Calculated properties

Q: What does LAK on r2SCAN geometries give for an O atom (neighbours Zn at 1.98 Å (which has 5 O), In at 2.05 Å (4 O), In at 2.13 Å (5 O); 2.74 Å from the defect) at interstitial H (charge -1; as H on metal; nearest metals Zn at 1.7 Å, In at 1.9 Å, Ga at 2.9 Å, In at 3.1 Å and Ga at 3.5 Å) in InGaZnO4 (amorphous, quench rate = 270 K/ps) (remark: such values missed their lab check; a learned potential made the glass; usually not the lowest form at this charge; includes a lasting rearrangement of the glass)?
A: The ¹⁷O quadrupole coupling C_Q (eQV_zz/h) is 5.37 MHz and the electric field gradient asymmetry parameter is 0.71.